| Crystal | Symmetry | Method | Result |
|---|---|---|---|
| Mg4B6O13 | I-43m, cubic | r²SCAN | highest polar longitudinal frequency 1194 cm-1 |
| H-LaBO3 | P21/m | r²SCAN | mean on site force constant (La) 182 N/m; mean on site force constant (B) 630 N/m; mean on site force constant (O) 299 N/m |